First-principles data

HfTi2C2 (Immm) by r²SCAN+SOC => average DOS within approximately ±0.4 eV of the Fermi level 0.475 states/eV per atom